r2SCAN gives TaAgZnIn (P4mm) a lowest optical phonon frequency at Γ (imaginary shown as negative) of 73.93 cm⁻¹.
HSE06 predicts that lithium scandium tin oxide (LiScSn₂O₆) (R3) has a lowest optical phonon frequency at Γ (imaginary shown as negative) of 166.6 cm⁻¹.
r2SCAN gives Mg2SnPbS2Se2 (Cm) a lowest optical phonon frequency at Γ (imaginary shown as negative) of 37.78 cm⁻¹, a ⟨ε∞⟩ of 9.003 and a n∞ (orientational average) of 3.001.
r2SCAN gives YFe2Ga2C (P4/mmm) (+3% biaxial strain in the (001) plane, other dimensions held) a lowest optical phonon frequency at Γ (imaginary shown as negative) of 123.6 cm⁻¹.
PBEsol predicts that gallium indium aluminum nitride (GaIn₂AlN₄) (Cmmm) (on the lattice of ScIn2AlN4) has a lowest optical phonon frequency at Γ (imaginary shown as negative) of -198.9 cm⁻¹.
PET-OMat-S (machine-learned potential) predicts that the Mo-Rh-Co compound Mo₃Rh₂Co (P-6m2) (at 8 GPa) has a lowest optical phonon frequency at Γ (imaginary shown as negative) of 73.38 cm⁻¹.
rVV10 gives solid hydrogen peroxide (HO) (P4₁2₁2) (+2.4% biaxial strain in the (110) plane, other dimensions held) a lowest optical phonon frequency at Γ (imaginary shown as negative) of 92.02 cm⁻¹.
r2SCAN gives La6N4SO (C2/m) a lowest optical phonon frequency at Γ (imaginary shown as negative) of 58.56 cm⁻¹.
r2SCAN gives Sr₅Se₄Te (Immm) (+1.2% uniaxial strain along [001]) a lowest optical phonon frequency at Γ (imaginary shown as negative) of 58.44 cm⁻¹, a ⟨ε∞⟩ of 4.825 and a n∞ (orientational average) of 2.197.
HSE06 gives potassium tin bromide (K₂SnBr₄) (C2/m) a lowest optical phonon frequency at Γ (imaginary shown as negative) of 25.46 cm⁻¹.
MACE-MPA-0 (machine-learned potential) gives magnesium zinc tin arsenide (MgZnSn₂As₄) (I-4) a lowest optical phonon frequency at Γ (imaginary shown as negative) of 58.37 cm⁻¹.
r2SCAN predicts that the In-Cu-Sn compound InCu₂Sn₄ (R-3m) has a lowest optical phonon frequency at Γ (imaginary shown as negative) of 53.04 cm⁻¹.